DFT results

Calculations on the (114) surface of Ti5In2Sb (space group I4/mmm) with the study of adsorption in HSE06+D4 (starting from r2SCAN's structures) yield a H adsorption energy (HSE06+D4) of -1.65 eV, a ΔE_ads(CO) at the HSE06-D4 level of -3.41 eV and a ΔΔE_ads(H − CO) with the D4-corrected HSE06 hybrid functional of 1.76 eV.